Calculated properties

crystal, case, method, remark, result
OH-covered a-SiO2 with 4.1 OH nm⁻², "reaction O-H* + O-Si(nPr)Cl2* → (O)2Si(nPr)Cl* + HCl (later ligand exchange; following O-H* + Si(nPr)Cl3 → O-Si(nPr)Cl2* + HCl; the grafted Si is bonded to one O of the surface), A = 1.45 nm² per surface cell", r2SCAN+rVV10, one patch of a glass that a learned potential made, zero-point correction to the activation barrier -0.12 eV; zero-point correction to the reaction energy (to the separated products) -0.12 eV
"Si(100)-(2×1), with one H on each dimer atom", "etch step (*Si)2(*SiH)SiF + HCl(g) → (*Si)(*SiH)SiClF + *SiH (HCl breaking the Si-Si back bond), 1.18 nm² cell", r2SCAN+rVV10, -, zero-point correction to the activation barrier (from the adsorbed state) -0.07 eV; zero-point correction to the transition-state energy (relative to the separated reactants) -0.03 eV; zero-point correction to the adsorption energy before reaction 0.05 eV; zero-point correction to the reaction energy (from the separated reactants to the product) 0.06 eV